Calculated properties

- Sr2YbSbBr3 (P4/mmm): r2SCAN+rVV10 minimum strontium–bromine bond distance d_min 3.09 angstrom, minimum ytterbium–antimony bond distance d_min 3.09 angstrom